Crystal; Symmetry; System; Method; Remark; Result
HF attack on an Al(OH)F(H₂O)-NHAl(OH)₂(H₂O) cluster representing AlN with Al–N bond rupture in aqueous medium; -; 3 additional explicit H₂O, etchant at 1 mol L⁻¹, path starting with binding of the new group at the metal center; r2SCAN-D4/SMD//B3LYP-D4; "this method missed its lab check; the change with temperature is unreliable; the metal has fewer neighbors than in many solids, so may react far more easily than its film; the metal may hold too few waters; ωB97M-V's barriers on metals are below measured ones; forms with a further bridge, which can be much lower, were left out"; log10 of the reaction rate per bond in 1/s from the Eyring equation at 80 °C with 1 M etchant 5.4
reaction Ni(CH2CHCH2)(Cp)* → Ni(CH2CHCH)(Cp)* + H* on Ni-terminated δ-Ni2Si(100) (axes b < a < c) precovered with 3.8 Cl per nm²; -; 1.05 nm² surface supercell; harmonic transition-state theory on optB88-vdW//rev-vdW-DF2; "the same calculation in rev-vdW-DF2 missed its lab check on clean surfaces' barriers; the layer rearranges into a higher form than its reference, and a lower one may exist; the barrier may be too high, as the path starts above the reactants' lowest state; may be too fast, as any rise to the separated fragments isn't counted"; "log10(kf/s⁻¹) at 200 °C 10.1; log10(kf/s⁻¹) at 300 °C 10.8; log10(kf/s⁻¹) at 400 °C 11.3"
dissociation of adsorbed HCOOH to adsorbed CHOH and O on Rh(111) with 1.3 preadsorbed acetylacetonate ligands per nm²; -; 1.57 nm² cell, acac: acetylacetonate; harmonic transition-state theory on optB88-vdW//rev-vdW-DF2; "the same calculation in rev-vdW-DF2 missed its lab check on clean surfaces' barriers; the barrier may be too high, as the path starts above the reactants' lowest state; any barrier to entering the layer is left out"; log10 of the reactive sticking coefficient at 300 °C, neglecting site blocking by the layer -6.1
monoclinic zirconium(IV) oxide; P2₁/c, No. 14; Ca_Zr-v_O associate, lowest-energy structure taken separately for each charge; DD-r2SCAN; not checked against measurements; "minimum principal component of the elastic dipole tensor, charge state -2, Fermi level at the valence band maximum (positive for expansion) 5.7 eV; intermediate principal value of the elastic dipole tensor (positive = expansive) for charge state -2, Fermi level at the VBM 6.4 eV; largest principal elastic dipole component, q = -2, Fermi level referenced to and set at the VBM (positive sign for lattice dilation) 14.9 eV"
orthorhombic iridium monosilicide; Pnma, No. 62; Iᵢ diffusion, I on the Si site with that atom kicked out in the ground state, along the fastest diffusion direction, [001]; r2SCAN+rVV10 + harmonic transition-state theory on rescaled r2SCAN geometries and vibrations; "not checked against measurements; the lowest interstitial has a host atom off its site, which may take a high barrier to reach; the small cell strains the interstitial, raising its energy; the small cell strains the saddle, raising its energy; one saddle of the network is mostly a move of host atoms, with an assumed prefactor; a lower path may have been missed; most of the impurity would be trapped at vacancies, so a measured diffusivity would be lower; reaching this path from the most stable site may cost more"; "log10 of the diffusion coefficient in m²/s at 100 °C -48.2; log10 of the diffusion coefficient in m²/s at 400 °C -29.7; log10 of the diffusion coefficient in m²/s at 800 °C -21.3; apparent activation energy of the diffusion coefficient at 400 °C 3.04 eV; log10 D0 (D0 in m²/s, T = 400 °C) -7.0"
reaction Ru(PhEt)(chd)* → Ru(cyclo[C(CHCH3)CHCHCHCHCH])(chd)* + H* on Ru(0001) precovered with 7.5 CO per nm²; -; 1.59 nm² cell, PhEt: ethylbenzene, chd: 1,3-cyclohexadiene; RPBE//rev-vdW-DF2; "the barrier may be too high, as the path starts above the reactants' lowest state; any barrier to entering the layer is left out"; ETS − E(gas-phase reactant) 2.78 eV
bilayer of α-In2Se3-type In2Te3 (fourfold side down) in AbBcA AbBcA stacking; -; anion positions in capital letters, lowest atomic plane first; rev-vdW-DF2; "not checked against measurements; rough, as the gap is nearly or fully closed; a layer's own planes slip at some shifts, so it may keep its form only by symmetry; sensitive to the choice of valence shells"; "stacking energy relative to AbBcA BcCaB 138.11 meV per unit cell; interlayer spacing d (between the facing atomic planes) 4.108 Å"
isolated slab with 6 metal-atom layers built from bulk non-polar Pbcn HfO₂ in the (100) orientation; -; indices for (a, b, c) = (4.9, 5.7, 5.2) Å, substitutional NH on O sites, 1 per 30 Å² on each side; HSE06 on r2SCAN+rVV10 geometries; "not checked against measurements; it may have no barrier to the lower form; only metastable"; "surface energy (mean of both faces, relative to the crystal and free NH3 and H2O at 0 K) 2.64 J m⁻²; formation energy relative to bulk monoclinic P21/c and gas-phase NH₃ and H₂O at 0 K 880.5 meV per cation; reaction energy relative to the bare film per O replaced by NH, with NH₃ consumed and H₂O released (negative if favorable) 1.292 eV"